First-principles data

With r²SCAN ΔSCF on r²SCAN+rVV10 geometries, we obtain for an O atom (bonded to C, and to 2 Al of the surface) of intact adsorbed acetone on clean NiAl(110) (coverage = 1.08/nm2) (remark: its lab check passed, but had no case like this) an O 1s BE (vs. E_F, one-point calibration to experiment) of 531.17 eV. Calculations on a Si dangling bond (backed by three Si, a centre of the Pb family) near the interface of interface between Si2N2O and Si(001) (0.8 Å into the Si from interface 1, total charge +1, reaction: Si-H + H on an anion → bare Si + H2) with HISS (remark: one path at one site in one model; the H2 is bound to the site; the same calculation in HSE06 missed its lab check) yield a forward activation energy of 0.67 eV, a reverse barrier of 0.45 eV and a reaction energy of 0.21 eV.